ωB97M-V/SMD//B3LYP-D4 with no outer waters run on formation of [Sr(C2H3O2)(H2O)8]⁺ from [Sr(H2O)9]²⁺ and C2H3O2⁻ with release of H2O in aqueous solution, ligand, in any protonation state: acetate (remark: this method missed its lab check; the method's mean absolute error on like measurements is 8.1 log units) finished: base-10 logarithm of the binding constant K at 25 °C = 2.5, standard reaction Gibbs energy at 25 °C = -14.5 kJ/mol
ωB97M-V/SMD//B3LYP-D4 with 12 explicit outer waters run on reaction [Sr(H2O)9]²⁺ + C2H4NO2⁻ ⇌ [Sr(C2H4NO2)(H2O)7]⁺ + 2 H2O in aqueous solution, ligand, in any protonation state: glycinate (remark: this method missed its lab check; the method's mean absolute error on like measurements is 1.8 log units) finished: base-10 logarithm of the binding constant K at 25 °C = -2.9, standard reaction Gibbs energy at 25 °C = 16.8 kJ/mol